Computed values

When Ag₃H₄LiPd₂ (No. 38) is calculated with GGA-PBEsol (remark: doubtful: it includes the strain energy of another functional's geometry), the E_mix (ref. Li₂PdH₂ and Ag₂PdH₂, both I4/mmm) is -11.50 meV/atom.